Computed values

We ran r2SCAN+D3(BJ) on In4Hf3PbTe4 (Pm) and found that its density of states within about 0.4 eV of the Fermi level is 0.451 states/eV per atom.
When TaCu6Al5 (Cmmm) (+2.4% biaxial strain in the (001) plane, other dimensions held) is calculated with HSE06, the density of states within about 0.4 eV of the Fermi level is 0.318 states/eV per atom, the energy relative to the unstrained cell is 12.12 meV/atom and the mean in-plane stress, positive in tension is 5.494 GPa.